First-principles data

Task: estimate the GGA-PBEsol result for tetragonal AlKNb2O6 (space group I-42m).
Answer: density of states within about 0.2 eV of the Fermi level 0.507 states/eV per atom

Q: What does GGA-PBE give for tetragonal NSiV2 (space group P4/mmm) (remark: not the ground state)?
A: The formation energy is 0.04 eV/atom.